DFT results

[DFT (r2SCAN)] oxygen interstitial close to the amorphous HfO2/amorphous Al2O3 interface, 3.1 Å from interface 1 in a-HfO2, coordinated by 2 Hf and 1 O in the +2 charge state and by 3 Hf in the -2 charge state (remark: one site in one model; shallow levels aren't counted; includes a wider rearrangement of the stack; the defect moves or rebonds away from this site): equilibrium trap charge state with EF at Ev of a-HfO2 = 0.00 e, equilibrium defect charge in the n-type limit, EF = EC of amorphous HfO2 = -2 e
[HISS] an O vacancy with added 2 H near the interface of amorphous HfO2 on amorphous SiO2, 5.5 Å into the amorphous HfO2 from interface 1 (remark: one site in one model; shallow levels aren't counted; the passivant doesn't stay bonded at the defect): equilibrium trap charge state with EF at Ev of a-HfO2 = 4 e, equilibrium defect charge in the n-type limit, EF = EC of amorphous HfO2 = 0.00 e